DFT results

Crystal  Space group  Case  Functional  Remark  Energy relative to the parallel start [meV per Fe atom]
FeO  P63/mmc, hexagonal  spin spiral, turn angle 120°  PBEsol  doubtful  95.48